Computed values

According to r2SCAN, ordered Hg0.5Zn0.5S [P63mc] (pressure: 3 GPa) has a hole effective mass mh* harmonically averaged over directions of 0.308 m_0. At the LDA level, BaPbHf2O6 [P4/mmm] (remark: doubtful) shows a hole effective mass mh* harmonically averaged over directions of 1.510 m_0. At the PBEsol level, Ga2AlAs3 [P3m1] shows a hole effective mass mh* harmonically averaged over directions of 0.134 m_0. At the PBEsol level, defect chalcopyrite mercury thiogallate (uniaxially strained by +1% along [001]) shows a hole effective mass mh* harmonically averaged over directions of 0.376 m_0, a strain energy Es of 0.210 meV/atom and a uniaxial stress (tension positive) of 0.344 GPa. According to PBE, Cs2LiLuCl6 [R-3m] (uniaxial ε_[11-20] = +2.4%, ε⊥ = 0) has a hole effective mass mh* harmonically averaged over directions of 1.652 m_0. At the rVV10 level, YBaPI2 [P-6m2] (at 6 GPa) (remark: doubtful: the gap is so narrow that the bands may be inverted) shows a hole effective mass mh* harmonically averaged over directions of 0.128 m_0. According to WC, In2GaAl2P5 [R3m] has a hole effective mass mh* harmonically averaged over directions of 0.255 m_0. According to PBE, TaVO5 [Pm] has a hole effective mass mh* harmonically averaged over directions of 2.015 m_0. According to PBE, calcite-type gallium borate (-1.5% equibiaxial strain in (0001)) (remark: doubtful) has a hole effective mass mh* harmonically averaged over directions of 1.803 m_0 and a strain energy Es of 6.354 meV/atom. According to PBEsol, hexagonal lithium peroxide (+1.5% equibiaxial strain in (0001)) (remark: doubtful) has a hole effective mass mh* harmonically averaged over directions of 2.615 m_0. At the AM05 level, PbZnS2 [R-3m] (-4.5% equibiaxial strain in (0001)) shows a hole effective mass mh* harmonically averaged over directions of 0.418 m_0. According to PBE, marcasite-type ruthenium diarsenide [Pnnm] (uniaxially strained by +0.75% along [010]) has a hole effective mass mh* harmonically averaged over directions of 0.283 m_0, a strain energy Es of 0.994 meV/atom and a uniaxial stress (tension positive) of 2.428 GPa. At the LDA level, CaZnBr4 [P2/m] shows a hole effective mass mh* harmonically averaged over directions of 0.864 m_0. According to r2SCAN, indium(III) chloride (InCl3) [R-3c] (remark: doubtful) has a hole effective mass mh* harmonically averaged over directions of 1.158 m_0. According to PBEsol, TiGeC2 [P3m1] has a hole effective mass mh* harmonically averaged over directions of 1.284 m_0. At the PBEsol level, 6H-SiC [P63mc] (+1.5% biaxial strain in the (0001) plane) shows a hole effective mass mh* harmonically averaged over directions of 0.506 m_0, a strain energy Es of 8.308 meV/atom and an average in-plane stress (σxx + σyy)/2 (tensile > 0) of 8.400 GPa. In the lab, unstrained SiC (6H, P63mc) shows a hole mass of 1 m_e. According to r2SCAN, ordered Mg0.2Zn0.8O [R3m] (-0.5% equibiaxial strain in (0001)) has a hole effective mass mh* harmonically averaged over directions of 0.719 m_0. At the r2SCAN level, AlTaO4 [Cmc21] (+2.25% shear strain between [001] and [010]) (remark: doubtful) shows a hole effective mass mh* harmonically averaged over directions of 1.317 m_0. At the r2SCAN level, YSc4AlN6 [C2] shows a hole effective mass mh* harmonically averaged over directions of 0.395 m_0. At the rev-vdW-DF2 level, W2Mo2Se3Te5 [P3m1] shows a hole effective mass mh* harmonically averaged over directions of 1.815 m_0. According to PBE, La2ScGaO6 [P-6m2] has a hole effective mass mh* harmonically averaged over directions of 2.522 m_0. At the PBEsol level, ZnN4H8Br2 [C2/m] shows a hole effective mass mh* harmonically averaged over directions of 1.700 m_0. According to PBEsol, CaMgOS [Cm] has a hole effective mass mh* harmonically averaged over directions of 1.058 m_0. At the r2SCAN level, CdZn3S3Se [P3m1] shows a hole effective mass mh* harmonically averaged over directions of 0.417 m_0.